Computed values

At the r²SCAN+D4 level, Li2H4TeO6 [C2/m] shows a G-modulus of 37 GPa and a Young modulus of 90 GPa. According to hybrid DFT (HSE06), titanium dioxide [I4/mmm] has a formation energy per atom of -3.16 eV/atom. Experimentally, TiO2 (rutile, P42/mnm) has a formation enthalpy of -912.7 kJ/mol (298 K). At the DFT (r2SCAN) level, the (11-22) surface plane of CuTm3GeS7 [P63] (remark: may be polar) shows a surface energy σ of 0.75 J m-2. According to DFT (r2SCAN), the (001) surface plane of AuWTa2 [Cmme] (remark: on (001), next to Au) has a dissociative adsorption barrier of gas-phase H2O (r2SCAN) of 1.17 eV, a r2SCAN activation energy for dissociation of adsorbed H2O of 1.47 eV, a r2SCAN transition-state energy for H2O dissociation of 1.17 eV and a r2SCAN energy of H2O fragments coadsorbed on neighboring sites of 0.64 eV. According to hybrid DFT (HSE06), aluminum oxyhydroxide [C2/m] has a calculated E_g^dir of 6.82 eV. At the r²SCAN+rVV10 level, W3BaN6 [P63/mcm] shows a theoretical density of 8.65 g/cm3, a decomposition energy (negative if stable) of 280 meV atom⁻¹, a cohesive energy of 6.09 eV/atom and a DOS(E_F) of 0.64 per eV per atom. According to DFT (r2SCAN), Al5LiO2N4 [Pmc21] has a calculated E_gap of 4.70 eV. According to hybrid DFT (HSE06), ZrGa2Se4 [P3m1] has a formation energy per atom of -1.06 eV/atom. According to revTPSS, PtTa3 [P4/nmm] has a theoretical density of 18.00 g/cm3 and a DOS(E_F) of 0.92 per eV per atom. At the r²SCAN+rVV10 level, C17H23 [P-3] shows a cell volume per atom of 8.5 Å³ per atom. At the hybrid DFT (HSE06) level, K4Cs2SeS2 [P-3m1] shows a magnetization M of 0.00 Bohr magnetons per atom. According to DFT (r2SCAN), AlAu2Ir2Ti2 [Immm] (remark: the magnetic order is undecided) has a magnetization M of 0.08 Bohr magnetons per atom.